Computed values

- Si(110), with one H on each top Si atom, reaction Si-H* + SiH3Cl → Si-Cl* + SiH4, 1.25 nm² cell: HSE06-D3(BJ)//r2SCAN+rVV10 (remark: not checked against measurements) ΔE$_{r}$ for forming the adsorbed products from the non-interacting reactants -0.27 eV, ΔE$_{r}$ for non-interacting reactants going to non-interacting products -0.09 eV, byproduct desorption energy, E$_{des}$ 0.18 eV
- rock-salt MgO with 1 Be for Mg in 16 formula units, (001) film at -1% biaxial strain, space group Cm, pseudocubic axes a ≤ b, single domain at 0 K and fixed strain: r2SCAN+rVV10 with PBEsol's Born charges and ε∞ (remark: this method missed its lab check; r2SCAN+rVV10 misses the rise in permittivity seen in real (Be,Mg)O films) avg. static dielectric constant κ 9.73, total (electronic + ionic) out-of-plane dielectric constant 10.7, ε$_{a}$(0) 9.26, zero-frequency dielectric constant for E ∥ b 9.26, ε$_{c}$(0) 10.7